Simulation summary

At the r2SCAN meta-GGA level, AuGeSiP3 in No. 8 (remark: metallic, and in good metals electrons carry most of the heat) shows a B/G ratio of 2.11, a longitudinal wave velocity of 5.29 km s⁻¹, a transverse acoustic velocity of 2.85 km s⁻¹, an average acoustic velocity of 3.18 km s⁻¹, a Debye temperature θD of 350 K and a minimum phonon thermal conductivity of 0.83 W m-1 K-1.

At the r2SCAN meta-GGA level, GaPbF5 in No. 15 shows an avg. Bader vol. (Pb) of 22.2 Å^3, an avg. Bader vol. (Ga) of 6.5 Å^3 and an avg. Bader vol. (F) of 15.4 Å^3.

According to r2SCAN meta-GGA, Fe3Co3Si2 in R3m has an unscreened Drude plasma energy of 5.26 eV, an unscreened plasma energy (minimum over polarisation directions) of 4.84 eV, a position of the lowest plasmon resonance of 1.10 eV, a transparency window width above the plasmon energy of 0.00 eV, a percentage of solar radiation absorbed by an opaque slab of 43 % and a luminous transmittance T_lum for a 10 nm thin film of 14 %.

At the r2SCAN meta-GGA level, Au3Pd3Mg in No. 176 shows an ε′(633 nm) of -8.3 and an imaginary relative permittivity (2nk) at 633 nm of 17.

At the r2SCAN meta-GGA level, LaZn2 in Fd-3m shows a lanthanum electric field gradient (Vzz) of 0.00 ×10²¹ V/m², a zinc electric field gradient (Vzz) of 2.64 ×10²¹ V/m², a η of the EFG at Zn of 0.00, a Zn NQCC (absolute value) of 7.77 MHz and a highest-frequency Zn NQR line of 2.33 MHz.

According to r2SCAN+rVV10, Fr2CoS2 in Ibam has an electron DOS effective mass of 6.3 mₑ, an effective density of states for electrons at T = 300 K of 3.9e+20 per cm³, a gap to the next-higher conduction band in the same spin channel of 0.00 eV, a hole eff. mass of 3.9 mₑ, a mh* (DOS) of 6.8 mₑ and a valence-band effective DOS at 300 K of 4.4e+20 per cm³.

At the r2SCAN meta-GGA level, MoEu2Ba3O9 in No. 12 shows a distance to the convex hull of 31 meV per atom, a crystal binding energy relative to isolated atoms of 5.68 eV atom⁻¹ and a density of 6.62 g/cm^3.

According to r2SCAN meta-GGA, CuPd15Fe4 in No. 123 has a Fe 3d contribution to N(EF) in states per eV per Fe atom of 0.40, a Pd 4d contribution to N(EF) in states per eV per Pd atom of 0.59 and a Cu 3d contribution to N(EF) in states per eV per Cu atom of 0.25.

At the r2SCAN meta-GGA level, SrGe2O5 in No. 2 shows a band gap pressure coefficient of 68.7 meV/GPa, a calculated band-gap deformation potential dE_g/d ln V of -7.42 eV, a calculated direct-gap volume deformation potential aV of -6.96 eV and a bulk modulus of 108 GPa.

At the r2SCAN meta-GGA level, Mg3Ag2In3 in R32 shows a density of states at the Fermi energy of 0.37 per eV per atom.

At the r2SCAN meta-GGA level, ZnRh5Ni2Y2 in No. 127 shows an avg. Bader vol. (Y) of 13.5 Å^3, an avg. Bader vol. (Ni) of 11.8 Å^3, an avg. Bader vol. (Rh) of 18.3 Å^3 and an avg. Bader vol. (Zn) of 13.6 Å^3.

At the r2SCAN meta-GGA level, CeRb4O4 in No. 2 shows a 4p orbital population per Rb atom (occupied states) of 5.9, a DOS-weighted average of E − E_VBM over occupied Rb 4p states of -10.42 eV, a 5d orbital population per Ce atom (occupied states) of 1.8, a DOS-weighted average of E − E_VBM over occupied Ce 5d states of -1.72 eV, a 4f orbital population per Ce atom (occupied states) of 0.9 and a DOS-weighted average of E − E_VBM over occupied Ce 4f states of -1.12 eV.

At the r2SCAN+rVV10 level, SnSr3N in No. 12 shows a tin electric field gradient (Vzz) of 26.7 ×10²¹ V/m² and a η of the EFG at Sn of 0.22.

At the r2SCAN meta-GGA level, In4Ag3 in No. 191 shows an imaginary part of the interband dielectric function at 0.5 eV of 125, an imaginary part of the interband dielectric function at 0.75 eV of 92, an imaginary part of the interband dielectric function at 1 eV of 69, an imaginary part of the interband dielectric function at 1.25 eV of 34, an imaginary part of the interband dielectric function at 1.5 eV of 24 and an imaginary part of the interband dielectric function at 2 eV of 13.

According to r2SCAN meta-GGA, Cr14WV in No. 65 has an unscreened plasma frequency of 3.44 eV, a Fermi-surface rms average of vF of 5.22 ×10⁵ m/s, a bulk resistivity × electron mean free path of 23.1 ×10⁻¹⁶ Ω m², a smallest principal plasma frequency of 3.19 eV, a largest intraband plasma frequency of 3.73 eV and a ρλ product along the best axis of 19.3 ×10⁻¹⁶ Ω m².

At the r2SCAN meta-GGA level, CuSbSe in No. 198 shows a Sb NQCC (absolute value) of 311 MHz, a highest-frequency Sb NQR line of 93.3 MHz, a selenium electric field gradient (Vzz) of 11.3 ×10²¹ V/m² and a η of the EFG at Se of 0.00.

According to r2SCAN meta-GGA, Ag2SbPS4 in Cm has a 4d orbital population per Ag atom (occupied states) of 9.8, a DOS-weighted average of E − E_VBM over occupied Ag 4d states of -3.48 eV, a 5s orbital population per Sb atom (occupied states) of 1.9, a DOS-weighted average of E − E_VBM over occupied Sb 5s states of -8.63 eV, a 5p orbital population per Sb atom (occupied states) of 2.4 and a 3p orbital population per P atom (occupied states) of 3.0.

According to r2SCAN meta-GGA, ordered LaAu2Sn1.5Ge0.5 in No. 115 has a product of resistivity and electron mean free path along the least favourable axis of 32.1 ×10⁻¹⁶ Ω m².

At the r2SCAN meta-GGA level, ZnRu4Zr3 in No. 123 shows a Zr 4d contribution to N(EF) in states per eV per Zr atom of 0.27, a Ru 4d contribution to N(EF) in states per eV per Ru atom of 0.39 and a Zn 3d contribution to N(EF) in states per eV per Zn atom of 0.021.

According to r2SCAN+rVV10, C16H17AlBrNS in No. 2 has a nitrogen electric field gradient (Vzz) of -4.63 ×10²¹ V/m², a η of the EFG at N of 0.77, a N NQCC (absolute value) of 2.29 MHz, a highest-frequency N NQR line of 2.15 MHz, an aluminum electric field gradient (Vzz) of 6.88 ×10²¹ V/m² and a η of the EFG at Al of 0.11.

At the r2SCAN+U+rVV10 level, VSn2Br6 in No. 14 shows a depth of the other spin channel's band edge below the valence band maximum of 0.98 eV and an energy of the other spin channel's band edge above the conduction band minimum of 0.06 eV.

According to HSE06 hybrid DFT, CoCaSrO4 in No. 2 has a maximum magnitude of the atomic-sphere moment μ(Co) of 3.02 μB and a maximum magnitude of the atomic-sphere moment μ(O) of 0.44 μB.

According to r2SCAN meta-GGA, Mn2Y2B2C in No. 12 has a logarithmic volume derivative of the magnetic moment of 1.95 and a bulk modulus of 125 GPa.

According to r2SCAN meta-GGA, CaSeO3 in P21/m has a calcium electric field gradient (Vzz) of -1.74 ×10²¹ V/m², a η of the EFG at Ca of 0.73, a Ca NQCC (absolute value) of 1.71 MHz, a highest-frequency Ca NQR line of 0.346 MHz, a selenium electric field gradient (Vzz) of -35.3 ×10²¹ V/m² and a η of the EFG at Se of 0.06.